compound, space group, method, remark, result
tetragonal AgCuSn₄, P4/mmm, WC, doubtful: it includes the strain energy of another functional's geometry, formation enthalpy 0.00 eV/atom
L12 CrNi3, Pm-3m, hybrid DFT (HSE06), doubtful, average volume per atom 11.5 Å^3/atom